{"formula": "NiPt2(0001)", "sg": "P-3m1", "xc": "DFT (r2SCAN)", "surface energy per unit area [J m-2]": 1.1}
{"formula": "Li7TaO6", "sg": "R3", "xc": "r²SCAN+rVV10", "mean atomic volume [Å^3/atom]": 9}
{"formula": "NaIrS2", "sg": "P-3m1", "case": "(0001) surface", "xc": "DFT (r2SCAN)", "surface energy per unit area [J m-2]": 0.7}
{"formula": "Pd5Cd", "sg": "C2/m", "xc": "DFT (r2SCAN)", "mass density [g/cc]": 11.48, "decomposition energy (negative if stable) [meV per atom]": 1, "E_coh per atom [eV per atom]": 3.80, "N(E_F) [per eV per atom]": 1.23}
{"formula": "Cu2Au4Al3", "sg": "Imm2", "case": "(310) surface, slab: large", "xc": "DFT (r2SCAN)", "r2SCAN-calculated hydrogen adsorption energy ΔE_H [eV]": 0.03, "CO adsorption energy (r2SCAN) [eV]": -0.70, "E_ads(H) − E_ads(CO) (r²SCAN) [eV]": 0.73}
{"formula": "NaLi2As", "sg": "Fm-3m", "xc": "G0W0 from r²SCAN (with r²SCAN's spin-orbit coupling added)", "theoretical lowest direct G₀W₀ quasiparticle gap including SOC [eV]": 3.01, "theoretical difference between the direct and fundamental band gaps (G0W0+SOC) [eV]": 0.69}
{"formula": "CoSbSe", "sg": "Pbca", "xc": "r²SCAN+rVV10", "bulk modulus K [GPa]": 117}
{"formula": "stannite-type Cu2HgGeTe4", "xc": "r²SCAN+rVV10", "theoretical energy band gap [eV]": 0.0}